Simulation summary

## In vacancy near the Al2O3/cation-terminated In0.5Ga0.5As(001) interface, 3.3 Å into the In0.5Ga0.5As from interface 2, the lower cation-terminated (001) face of In0.5Ga0.5As against Al2O3, at a site bonded to 4 As
HISS results
remark: one site in one model; shallow levels aren't counted; the defect moves or rebonds away from this site; includes a wider rearrangement of the stack
stable charge with the Fermi level at the VBM of In0.5Ga0.5As: 3 e
stable charge with the Fermi level at the CBM of In0.5Ga0.5As: -1 e